We ran r²SCAN + SOC on Cu2LiP2Sm (P-3m1, No. 164) (remark: The undoped crystal's own electrons and holes change the coefficient by 10 μV/K or more up to 10²¹ per cm³ at 300 K, up to 10²¹ at 600 K and up to 10²¹ at 900 K, and the second set's often at heavier doping and lower temperature too. Those values, of which some even have their sign reversed, hang on the overlap, and on giving electrons and holes the same relaxation time. r2SCAN can close a real gap. In the DFT code and without spin-orbit coupling, HSE06 gives these bands no gap) and found that its S_undoped(300 K) with DOS scattering is -6 μV/K, its S_undoped(600 K) with DOS scattering is -10 μV/K and its S_undoped(900 K) with DOS scattering is -10 μV/K. When Cu3NbSe2Te2 (Cmm2, No. 35) is calculated with r²SCAN and r²SCAN+rVV10, the maximum polar-mode LO frequency ωLO is 312 cm^-1. When BiClO3Se (Pnma, No. 62) is calculated with DFT (r2SCAN) (remark: without LO-TO splitting), the highest phonon wavenumber at q = 0 (without LO–TO splitting) is 833 cm^-1. When PtSi3As2 (P1) is calculated with DFT (r2SCAN), the most intense Raman peak is 314 cm^-1, the percentage of the total Raman spectral area in the strongest line is 15, the scattering efficiency of the strongest Raman line is 8700 ×10⁻⁹ per cm per sr, the sum of the scattering efficiencies of all Raman lines is 59000 ×10⁻⁹ per cm per sr and the orientationally averaged clamped-ion permittivity is 18.81.